{"compound": "monolayer of CdCl2 stacked on an identically oriented SnSe2 monolayer in the AbC BcA arrangement", "system": "sites lettered from the bottom, anions in capitals, strained to a common lattice", "method": "DFT (LDA)", "remark": "not checked against measurements", "computed bandgap energy [eV]": 0.66}
{"compound": "gaseous BiMe2", "system": "name: dimethylbismuth", "method": "G0W0@ωB97X-D3(BJ)//ωB97X-D3(BJ)", "remark": "not checked against measurements", "E_B of occupied level 1 (numbered from the HOMO, degenerate levels grouped) [eV]": 7.5, "E_B of occupied level 2 (numbered from the HOMO, degenerate levels grouped) [eV]": 9.1, "E_B of occupied level 3 (numbered from the HOMO, degenerate levels grouped) [eV]": 9.4, "E_B of occupied level 4 (numbered from the HOMO, degenerate levels grouped) [eV]": 10.2, "E_B of occupied level 5 (numbered from the HOMO, degenerate levels grouped) [eV]": 13.8, "E_B of occupied level 6 (numbered from the HOMO, degenerate levels grouped) [eV]": 14.2}
{"compound": "amorphous oxide of Ga and Zn in the atomic ratio 5:1", "system": "O atom (bonded to 3 Ga; 3.21 Å from the defect) (the higher in coupling of 2 such) at an O vacancy (charge 0; the missing O was bonded to 3 Ga; nearest metals Ga at 1.6 Å, Ga at 1.6 Å, Ga at 2.9 Å, Zn at 3.7 Å and Ga at 3.7 Å)", "method": "HSE06 on r2SCAN geometries", "remark": "such values missed their lab check; a learned potential made the glass", "electric quadrupole coupling constant C_Q of the O-17 nucleus [MHz]": 6.05}
{"compound": "O interstitial at the asymmetric Σ27 (1 -4 1)/(-11 -4 5) grain boundary in fcc Ir (35.4° misorientation)", "system": "site ranked 16 of 123 from the most stable by a learned potential, 1.06 solute atoms per nm²", "method": "PBEsol + Landauer transport", "remark": "the same calculation in r2SCAN missed its lab check on pure metals' clean boundaries; the solute changed the boundary's structure", "impurity-induced excess boundary resistance (resistance × area) [fΩ m²]": -0.003, "Sharvin-corrected specific resistance [fΩ m²]": 0.607, "mean electron reflectivity seen from the (1 -4 1) grain [%]": 55.8, "mean electron reflectivity seen from the (-11 -4 5) grain [%]": 55.1, "ballistic Landauer conductance per unit area [×10¹⁵ S/m²]": 0.9132}
{"compound": "O_C defect near the polar-face SiO2/4H-SiC interface", "system": "3.6 Å into the 4H-SiC from interface 2, the C face, (000-1), of 4H-SiC against SiO2, at a site bonded to 4 Si", "method": "hybrid DFT (HSE06)", "remark": "one site in one model; a metastable level; this method missed its lab check", "vertical transition level for charge +2 to +1 above the VBM of 4H-SiC [eV]": 2.03, "relaxation energy after the vertical transition from charge +2 to +1 [eV]": 0.43, "vertical transition level for charge +1 to +2 above the VBM of 4H-SiC [eV]": 0.97, "relaxation energy after the vertical transition from charge +1 to +2 [eV]": 0.62, "configuration coordinate displacement ΔQ for the +2/+1 transition [amu^½ Å]": 1.4}
{"compound": "wurtzite GaN containing 4.17 at.% dysprosium relative to total cations", "system": "stress-free, one quasi-random Ga46Dy2N48 cell, uniform polarization reversal through the layered hexagonal structure", "method": "r2SCAN+rVV10", "remark": "this method missed its lab check; real films switch at far lower fields", "intrinsic coercive field from the maximum slope of the switching path, forward [MV/cm]": 38.9, "intrinsic E_c from the steepest slope of the path (backward) [MV/cm]": 38.9}
{"compound": "4H-SiC", "system": "Cl–P defect pair (Cl_C–P_C), 4H polytype, charge 0, Cs symmetry", "method": "PBEsol at r2SCAN's lattice", "mean separation of the defect's phosphorus atom from 4 neighbouring silicon atoms [Å]": 2.126}
{"compound": "hydroxyl-covered monoclinic ZrO2(-111) with 4.5 bridged OH groups per nm²", "system": "band of the bend of OH bonded to Hf and two Zr (the higher in wavenumber of 2 such; one mode per cell) at the reacting site after the step O-H* + O-HfCl3* → (O)2HfCl2* + HCl (earlier: HfCl4 binds at O-H and loses Cl as HCl), 1.3 nm² cell", "method": "r2SCAN+rVV10", "remark": "not checked against measurements; the product may have lower forms", "infrared intensity I_⊥ (per cell, field perpendicular to the surface plane) [km/mol]": 52}
{"compound": "bare tungsten (110) substrate", "system": "band of the symmetric W-F stretch of F bonded to two W (mixed with the W-F stretch of F bonded to Mo and W; one mode per cell) at the reacting site after the step MoF6 → MoF5* + F*, 1.1 nm² cell", "method": "rev-vdW-DF2", "remark": "the product may have lower forms", "average length of the stretching bonds [Å]": 2.129}
{"compound": "amorphous oxide of In and Zn in the atomic ratio 2:1", "system": "O atom (bonded to 3 In; 3.95 Å from the defect) at an O vacancy holding one H (charge -1; as H on metal; the missing O was bonded to 4 In; nearest metals In at 2.0 Å, In at 2.2 Å, In at 2.3 Å, In at 2.6 Å and Zn at 3.5 Å)", "method": "DFT (r2SCAN)", "remark": "such values missed their lab check; a learned potential made the glass; it may ionize in a larger cell; metals trap two of the electrons, and in HSE06 such forms are almost never as stable as charge +1", "electric quadrupole coupling constant C_Q of the O-17 nucleus [MHz]": 4.07, "quadrupolar asymmetry": 0.67}
{"compound": "Pt", "space_group": "Fm-3m", "system": "interstitial Ar diffusion, at rest Ar takes a site of Pt and pushes that atom out, under 1 bar of Ar, as if the solution stayed dilute and no compound formed", "method": "r2SCAN + harmonic transition-state theory", "remark": "not checked against measurements; run without spin, though r2SCAN would give the crystal moments; the small cell strains the interstitial, raising its energy; the small cell strains the saddle, raising its energy; the barrier differs much at the rougher settings that chose the path; reaching this path from the most stable site may cost more", "log10 permeability in atoms/(m·s) at 100 °C": -138.3, "log10 permeability in atoms/(m·s) at 400 °C": -69.8, "log10 permeability in atoms/(m·s) at 800 °C": -37.9}
{"compound": "amorphous InGaZnO_x (In/Ga/Zn molar ratio 2/3/1)", "system": "Zn atom (bonded to 3 O and 1 H; to 4 O without the defect; 1.69 Å from the defect) at interstitial H (charge -1; as H on metal; nearest metals Ga at 1.7 Å, Zn at 1.7 Å, Ga at 2.5 Å, In at 3.5 Å and In at 3.6 Å)", "method": "HSE06 on r2SCAN geometries", "remark": "such values missed their lab check; a learned potential made the glass; usually not the lowest form at this charge; includes a lasting rearrangement of the glass", "zinc-67 quadrupolar coupling C_Q [MHz]": -17.3}
{"compound": "amorphous oxide of Ga and Zn in the atomic ratio 1:2", "system": "O atom (neighbours Zn at 1.86 Å (which has 3 O), Ga at 1.87 Å (4 O), Ga at 1.97 Å (4 O); 2.21 Å from the defect) at an O vacancy (charge +2; the missing O was bonded to 1 Ga and 3 Zn; nearest metals Ga at 2.1 Å, Zn at 2.2 Å, Zn at 2.4 Å, Zn at 3.1 Å and Zn at 3.1 Å)", "method": "r2SCAN with half a core hole", "remark": "such values missed their lab check; a learned potential made the glass", "chemical shift of the O K absorption edge onset vs. the same atom with the defect absent [eV]": -0.32, "O K-edge XAS spectral centroid relative to that of the same atom in the absence of the defect [eV]": -0.26}
{"compound": "F-covered monoclinic HfO2(-111), 18.3 F atoms/nm²", "system": "ligand transfer F* + SnCl4 → Cl* + SnFCl3, which hands Cl to a top Hf atom (originally bonded to 5 F and 3 O), 1.31 nm² cell", "method": "ωB97M-V//r2SCAN+rVV10", "remark": "not checked against measurements; the starting site has a lower form; the surface is metastable, as it has a lower form", "E_ads of the reactant prior to reaction (more negative = stronger binding) [eV]": -0.60, "overall reaction energy, separated reactants to separated products [eV]": 0.74, "reaction energy before product desorption, relative to the separated reactants [eV]": -0.51, "E_des of the gaseous product [eV]": 1.25}
{"compound": "amorphous InGaZnO4 cooled from the melt at 3 K/ps", "system": "O atom (neighbours Zn at 1.96 Å (which has 5 O), Zn at 2.01 Å (4 O), Zn at 2.09 Å (4 O), In at 2.13 Å (5 O)), defect-free, quenched sample 7, 1 eV broadening, energy scale calibrated to ZnO's measured peak", "method": "LAK with a full core hole on r2SCAN geometries", "remark": "not checked against measurements; a learned potential made the glass", "O K-edge XANES peak height (absolute cross section, peak 1 of 4) [Mb]": 1.34, "σ_peak (O K-edge, 2nd of 4 peaks) [Mb]": 0.73, "O K-edge XANES intensity at the top of peak 3 of 4 (as a cross section) [Mb]": 0.56, "peak absorption cross section σ_peak at the oxygen K edge (4th peak out of 4) [Mb]": 0.37}
{"compound": "Ni3Si", "space_group": "Pm-3m", "system": "Co replacing Ni, rich limits set by the pure elements or spontaneous vacancies, ignoring other compounds", "method": "PBEsol on r2SCAN geometries", "remark": "not checked against measurements", "solution energy of Co under Ni-rich conditions, relative to bulk Co [eV]": 0.34, "solution energy of Co under Si-rich conditions, relative to bulk Co [eV]": -0.36}
{"compound": "the reaction 5 Mo(N(CH3)2)4(g) + Si3H8(g) → Mo5Si3(s) + 14 HN(CH3)2(g) + 6 CH3NCH2(g)", "method": "CCSD(T) with measured sublimation enthalpies and rev-vdW-DF2's formation energy of the solid", "ΔH_r at 298 K [eV]": -8.56}
{"compound": "amorphous oxide of In and Ga in the atomic ratio 1:2", "system": "O atom (bonded to 3 In and 1 Ga; 3.84 Å from the defect) at interstitial H (charge -1; as a hydroxyl; nearest metals Ga at 2.4 Å, In at 2.7 Å, Ga at 2.8 Å, Ga at 3.1 Å and Ga at 3.2 Å)", "method": "LAK on r2SCAN geometries", "remark": "such values missed their lab check; a learned potential made the glass; metals trap two of the electrons, and in HSE06 such forms are almost never as stable as charge +1; includes a lasting rearrangement of the glass", "electric quadrupole coupling constant C_Q of the O-17 nucleus [MHz]": 3.09}
{"compound": "periodic (110) heterostructure of alternating SrTiO3 and SrSnO3 perovskite layers", "system": "1 and 1 cation planes in turn, stress-free, space group P21", "method": "r2SCAN+rVV10", "remark": "not checked against measurements", "largest deviation of O from its ideal lattice site [Å]": 0.33}
{"compound": "the transition state of the gas-phase protolysis Ru(CH3)Cp(CO)2 + CH3OH → Ru(CH3O)Cp(CO)2 + CH4", "system": "singlet path, step 2 of 2", "method": "ωB97X-D3(BJ)", "distance between the Ru and C atoms whose bond is broken in the reaction [Å]": 3.64, "Mayer bond order (MBO) of the Ru–C bond cleaved during the reaction": 0.03, "distance between the H and O atoms whose bond is broken in the reaction [Å]": 2.91, "Mayer bond order (MBO) of the H–O bond cleaved during the reaction": 0.00, "r_Ru–O (bond formed during the reaction) [Å]": 2.45, "Ru–O Mayer BO (bond made in the reaction)": 0.07}
{"compound": "wurtzite GaN", "space_group": "P63mc", "system": "B on Ga's site next to Zn on Ga's site, charge -1, atom: N with 1 B at 1.59 Å, 2 Ga at 1.96 to 1.97 Å and 1 Zn at 2.08 Å, 1.6 Å from the defect", "method": "r2SCAN ΔSCF", "remark": "such values missed their lab check", "E_B(N 1s) − E_B(N 1s, perfect crystal) [eV]": -0.63, "initial-state term of ΔE_B(N 1s) (defective minus perfect crystal) [eV]": -0.67, "screening contribution to the N 1s binding-energy shift with respect to the pristine crystal [eV]": 0.04}
{"compound": "an extra Ir atom in organosilicate glass (SiCOH) with one methyl group to three Si", "system": "charge 0, mean over cells' lowest sites", "method": "r2SCAN+rVV10 on r2SCAN geometries", "remark": "not checked against measurements; the glass is a bond-switching model", "solution energy with bulk iridium as the reference state [eV]": 4.04, "solution energy referenced to the isolated Ir atom [eV]": -3.53}
{"compound": "bare zinc-blende ZnS(110)", "system": "etch step SOCl2(g) → Cl (on 1 Zn) + SOCl (on 1 S) (SOCl2 breaking its S-Cl bond), 1.22 nm² cell", "method": "r2SCAN+rVV10", "remark": "not checked against measurements", "E_ads of the reactant prior to reaction (more negative = stronger binding) [eV]": -0.74, "ΔE from the separated reactants to the product [eV]": -0.51}
{"compound": "polar orthorhombic (Pca21) Hf0.5Zr0.5O2 with Y on 3.12% of the cation sites and H on 1.56% of the anion sites", "system": "stress-free, one quasi-random Zr16Hf15YO63H cell, uniform polarization reversal with oxygen crossing the cation planes, through Pbcm", "method": "DFT (r2SCAN)", "remark": "not checked against measurements", "ferroelectric switching energy barrier [meV per formula unit]": 157.5, "total energy change on polarization reversal with the dopant configuration frozen [meV per formula unit]": 0.8, "P_s along c (ΔP/2) [μC/cm2]": 68.0}
{"compound": "ligand redistribution TaH3F2(g) + AlH3(g) → TaH4F(g) + AlH2F(g)", "method": "collision-limit rate theory on PBE0-D3(BJ)//ωB97X-D3(BJ)", "remark": "not checked against measurements; no saddle was found, and the real rate may be far lower; the pair may be trapped as a complex", "upper bound on log10 k_HPL at 100 °C (k in cm³/molecule/s)": -14.7, "upper bound on log10 k_HPL at 200 °C (k in cm³/molecule/s)": -13.3, "upper bound on log10 k_HPL at 300 °C (k in cm³/molecule/s)": -12.3, "upper bound on log10 k_HPL at 400 °C (k in cm³/molecule/s)": -11.6}
{"compound": "TS1 structure on the aqueous-phase pathway for In–P scission of In(OH)2(H2O)-PH2 (a molecular model of InP) by the OH⁻ anion", "system": "2 further explicit waters, etchant at 1 mol/L, hydrolysis; at this point: In-P breaks", "method": "ωB97M-V/SMD//B3LYP-D4", "Wiberg bond order between the central In and the leaving P": 0.18, "intrinsic atomic orbital partial charge on the central indium atom [e]": 1.51, "net atomic charge of the leaving P from IAO population analysis [e]": -0.65}
{"compound": "diamond cubic Si", "system": "Mg at an interstitial site, charge +1, spin 1/2, about Td symmetry, nucleus: Si with 4 Si at 2.36 to 2.43 Å and 1 Mg at 2.78 Å, 2.78 Å from the atom with the most spin, mean of 6 alike", "method": "DD-PBE0 on HSE06 geometries", "remark": "probably depends on the cell's size; sensitive to the k-mesh; rough, as it's sensitive to the k-mesh; the isotropic part lacks core polarization", "²⁹Si Fermi contact term [MHz]": -14.4, "anisotropic HF interaction constant b for ²⁹Si (defined by A∥ = a + 2b) [MHz]": 0.20}
{"compound": "amorphous oxide of In and Ga in the atomic ratio 3:1", "system": "In atom (bonded to 6 O; 3.60 Å from the defect) at an O vacancy (charge 0; the missing O was bonded to 3 In and 1 Ga; nearest metals In at 1.7 Å, In at 2.0 Å, Ga at 2.4 Å, In at 2.7 Å and In at 3.6 Å)", "method": "DFT (r2SCAN)", "remark": "not checked against measurements; a learned potential made the glass; with the core hole its sign may differ", "initial-state chemical shift of the In 1s binding energy from its mean in the defect-free film [eV]": 0.09, "defect-induced initial-state shift in the In 1s binding energy of the same atom [eV]": 0.05}
{"compound": "La-doped InGaZnO4 (R3m, 11.1% of In sites substituted, 1.4×10²¹ cm⁻³)", "system": "crystal with Ga and Zn in separate layers, periodic array of neutral dopants, at the undoped r2SCAN lattice, no spin-orbit coupling", "method": "HSE06 on r2SCAN geometries", "remark": "not checked against measurements", "host-band free-carrier count per dopant": 0.00, "computed host bandgap before doping [eV]": 2.995, "computed E_LUMO − E_HOMO of the doped cell over the sampled k-points [eV]": 3.152}
{"compound": "zincblende GaP", "system": "As at an interstitial site, charge -1, no free-carrier scattering", "method": "PBEsol (partly with r2SCAN force constants) + T-matrix and Boltzmann transport", "remark": "the same calculation in r2SCAN missed its lab check on dopants that give free carriers; the defect's scattering is probably a little low; from a small supercell, whose images affect the defect strongly", "threshold defect concentration (10% decrease in lattice thermal conductivity κ_lat, 300 K) [cm^-3]": 5.6e+17, "threshold defect concentration (50% decrease in lattice thermal conductivity κ_lat, 300 K) [cm^-3]": 1e+19}
{"compound": "CaF2", "space_group": "Fm-3m", "system": "Hf at an interstitial site, in the lowest form on its migration path", "method": "hybrid DFT (HSE06)", "remark": "a rival form or path lies close; not checked against measurements", "V_rel (q = +2, E_F = VBM) [Å3]": 23.5, "relaxation volume (charge state +2, electron reservoir at the CBM) [Å3]": 47.9}
{"compound": "amorphous In-Ga-Zn oxide (In:Ga:Zn = 2:1:2)", "system": "O atom (bonded to 3 In and 1 Zn; 2.92 Å from the defect) at an O vacancy (charge 0; the missing O was bonded to 2 In and 1 Zn; nearest metals In at 1.7 Å, In at 1.9 Å, Zn at 2.0 Å, Zn at 2.9 Å and Ga at 3.6 Å)", "method": "LAK on r2SCAN geometries", "remark": "such values missed their lab check; a learned potential made the glass", "electric quadrupole coupling constant C_Q of the O-17 nucleus [MHz]": -1.25}